Simulation summary

1. amorphous SiO2 with 2.1 OSiMe3 and 2.1 OH per nm², Br atom (bonded to Hf; Br-Hf 2.56 Å; one of 2 alike) of intact adsorbed HfBr4, coverage 0.69 per nm²: HSE06 ΔSCF on r2SCAN+rVV10 geometries (remark: its lab check passed, but had no case like this; one small patch, and a learned potential made the glass; the surface is metastable, as it has a lower form) Br 3d5/2 binding energy (referenced to the vacuum level of the adsorbate-free surface, calibrated to one measured line) 73.39 eV
2. β-Ga2O3 in C2/m, Zn on Ga's site next to interstitial H, charge +1, spin 1/2, on the Ga site with 4 O at a mean 1.84 Å, about C1 symmetry, nucleus: Ga with 6 O at 1.92 to 2.06 Å, 2.04 Å from the atom with the most spin: DFT-HSE06 Voronoi atomic spin population ρ -0.006 electrons, s-orbital spin population in the atom's PAW sphere -0.003 electrons, integrated p spin density inside the atomic PAW sphere -0.005 electrons
3. reaction SiCH2CHCH2* → CH2CHCH2* + Si* on Ni/Si-terminated NiSi(010) (axes b < a < c): rev-vdW-DF2 (remark: the barrier may be too low, as DFT didn't follow the whole path) length of the breaking C-Si bond in the transition state 2.65 Å, magnitude of the imaginary vibrational wavenumber at the saddle point, slab kept rigid 24 cm⁻¹, net atomic Bader charges summed over the adsorbate in the transition state -0.20 e, ΔZPE‡ (forward) -0.01 eV
4. otherwise clean silicon (001)-(2×1) surface, reaction Ge2H5* → GeH2* + GeH3* (decomposition of an adsorbed fragment; the group's GeH3 moves to a surface Si atom that is bonded to its site, and its Ge atom bonds to a surface Si atom that is bonded to its site) at neighbouring atoms of two dimers in one row (Si-Ge2H5 and Si-H), surface cell area 2.36 nm²: transition-state theory on HSE06-D3(BJ)//r2SCAN+rVV10 (remark: r2SCAN+rVV10 missed its lab check on barriers; a state with two lone dangling bonds may have a lower, spin-polarized form; other bonds change too; the reference surface relaxed to a lower form) base-10 logarithm of the barrier-crossing rate constant in s⁻¹ at 400 °C 7.5, base-10 logarithm of the barrier-crossing rate constant in s⁻¹ at 600 °C 8.8, base-10 logarithm of the barrier-crossing rate constant in s⁻¹ at 800 °C 9.6, base-10 logarithm of the barrier-crossing rate constant in s⁻¹ at 1000 °C 10.1
5. HfZrO4 in Pc, Sr on Hf's site next to Sr on Hf's site, polar orthorhombic phase, Hf and Zr in alternate (001) planes, charge -1, spin 1/2, about C1 symmetry, nucleus: Sr with 8 O at 2.34 to 3.08 Å, part of the defect, 3.51 Å from the atom with the most spin: DFT-HSE06 (remark: this charge is never the stable one) nuclear quadrupole coupling constant of ⁸⁷Sr 77.7 MHz, η_EFG 0.86, Voronoi atomic spin population ρ 0.000 electrons
6. the aqueous cleavage of the Si-H bond of SiH(NH2)2-H (a cluster model of hydrogen-rich nitride or polysilazane) by F⁻, 3 further explicit waters, etchant at 1 mol/L, associative path: r2SCAN-D4/SMD//B3LYP-D4 (remark: this method missed its lab check; the change with temperature is unreliable) common logarithm of the transition-state theory (TST) rate per bond per second in 1 molar etchant at 80 °C 0.9
7. tetragonal Nb4N3 in I4/mmm, substitutional Li on the Nb site, lowest-energy inequivalent site: DFT-r2SCAN (remark: not checked against measurements) Li impurity formation energy, referenced to bulk Li and bulk Nb 0.07 eV
8. monoclinic HfO2 in P21/c, Se on O's site, charge +3, spin 1/2, on the O site with 3 Hf at a mean 2.08 Å, about C1 symmetry, nucleus: Se with 2 O at 1.93 to 1.98 Å and 3 Hf at 2.55 to 2.83 Å, part of the defect and with the most spin: DFT-HSE06 (remark: this charge is never the stable one; the isotropic part lacks core polarization; in a test radical the isotropic part was over 25% off the all-electron value) smallest-magnitude principal Se-77 HFCC 863 MHz, intermediate-magnitude principal value of the ⁷⁷Se hyperfine tensor 909 MHz, selenium-77 hyperfine interaction tensor eigenvalue with the largest absolute value 1693 MHz